DFT results

[r2SCAN+U] Ca3V2Si3O12 (space group P-1): maximum phonon frequency = 999 1/cm, mean vibrational frequency = 446 1/cm, Debye temperature from the first moment of the phonon density of states = 856 K, widest phononic band gap = 126 1/cm, ZPE = 83.0 meV per atom, specific heat at constant volume at 298 K = 0.687 J/(g K)